DFT results

NaVN$_{2}$ [I-42d, No. 122], wavelength: 1550 by at 1550 nm, r2SCAN carried to HSE06's gap by Miller's rule → highest phase-matchable effective SHG coefficient at 1550 nm 15.78 pm/V, nonlinear optical figure of merit d²/n³ for phase matching at 1550 nm 11.262 pm²/V², powder d$_{eff}$ (λ = 1550 nm) 15.79 pm/V, largest nonlinear optical coefficient d over all directions at 1550 nm with all waves co-polarised 21.57 pm/V
r-BN [R3m, No. 160], wavelength: 1550 by at 1550 nm, r2SCAN carried to HSE06's gap by Miller's rule → highest phase-matchable effective SHG coefficient at 1550 nm 10.61 pm/V, nonlinear optical figure of merit d²/n³ for phase matching at 1550 nm 14.039 pm²/V², powder d$_{eff}$ (λ = 1550 nm) 7.82 pm/V, largest nonlinear optical coefficient d over all directions at 1550 nm with all waves co-polarised 11.29 pm/V
NaAsS$_{2}$ [P2$_{1}$, No. 4], wavelength: 1550 by at 1550 nm, r2SCAN carried to HSE06's gap by Miller's rule → highest phase-matchable effective SHG coefficient at 1550 nm 5.77 pm/V, nonlinear optical figure of merit d²/n³ for phase matching at 1550 nm 2.57 pm²/V², powder d$_{eff}$ (λ = 1550 nm) 24.70 pm/V, largest nonlinear optical coefficient d over all directions at 1550 nm with all waves co-polarised 55.06 pm/V
chalcopyrite LiGaTe$_{2}$, wavelength: 1550 by at 1550 nm, r2SCAN carried to HSE06's gap by Miller's rule → highest phase-matchable effective SHG coefficient at 1550 nm 5.61 pm/V, nonlinear optical figure of merit d²/n³ for phase matching at 1550 nm 1.822 pm²/V², powder d$_{eff}$ (λ = 1550 nm) 38.18 pm/V, largest nonlinear optical coefficient d over all directions at 1550 nm with all waves co-polarised 52.17 pm/V